DFT results

Task: estimate the r²SCAN result for a (110) film of NbCu2 (about 10 Å thick ({100} on the underlying cubic axes)).
Answer: computed VBM–CBM gap 0.00 eV

Task: estimate the r2SCAN+SOC result for the neutral Vac_Te defect (site 1 of 2) in PdIrLa4Te2 (P2/m) (cell size N_atoms = 32).
Answer: density of states N(E) averaged over approximately EF ± 0.4 eV 0.638 states/eV per atom

Q: What does SevenNet-l3i5 (machine-learned potential) give for ZnAgPS3O (P1)?
A: The shear sound speed (polycrystalline) is 1.865 km/s and the θD^el is 223.5 K.

Task: estimate the GGA-PBEsol result for the (101) surface of Cs2TeI4 (I4/mmm) (12.9 Å film).
Answer: CBM depth below vacuum 3.36 eV